formula  symmetry  system  functional  remark  substitution energy E_sub [eV]
AsIn3Sb2  Cm, #8  Se atom occupying an As lattice site (SeAs), 1 in 5  revPBE  doubtful  -0.46
Mo4S7Se  Pm  Cr substituting for Mo (site 3 of 4), 1 in 8  PBE+D3(BJ)  doubtful  0.83
ordered CoGe0.25Si0.75  R3, #146  Pt atom occupying a Co lattice site (PtCo) (next to 6 Co, 1 Ge and 6 Si), 1 in 16  LDA  doubtful: it includes the strain energy of another functional's geometry  0.66
magnesium aluminum boride (MgAlB4)  Immm, #71  Cd atom occupying an Al lattice site (CdAl), 1 in 4  LDA  doubtful: it includes the strain energy of another functional's geometry  2.37
Mo2SSe3  P3m1  Sb substituting for Se (site 3 of 3), 1 in 12  PET-OMat-S+D3(BJ) (machine-learned potential)  -  1.54
Co2FeAl intermetallic  Fm-3m, #225  Ga atom occupying a Fe lattice site (GaFe), 1 in 8  PBEsol  -  -0.37
ScLiSn intermetallic  F-43m, #216  Zn atom occupying a Li lattice site (ZnLi), 1 in 8  revPBE  doubtful: it includes the strain energy of another functional's geometry  0.01
ordered HgSe0.5Te0.5  R3m, #160  Al atom occupying a Hg lattice site (AlHg) (next to 3 Se and 1 Te), 1 in 14  r2SCAN  -  -0.94
calcium tungsten molybdenum oxide (Ca2WMoO8)  C2, #5  Zn atom occupying a Ca lattice site (ZnCa) (site 1 of 2), 1 in 4  PBEsol  doubtful: it includes the strain energy of another functional's geometry  5.51
Na4OBr2  I4/mmm  F substituting for O, 1 in 5  SevenNet-0 (machine-learned potential)  -  -1.99
tantalum niobium phosphide (Ta2NbP3)  C2, #5  Ti atom occupying a Ta lattice site (TiTa) (site 1 of 2), 1 in 10  PBEsol  -  -0.08
PtS (platinum monosulfide)  P4_2/mmc, #131  P atom occupying a S lattice site (PS), under -0.75% of biaxial strain in the (001) plane, 1 in 16  PBEsol  -  0.59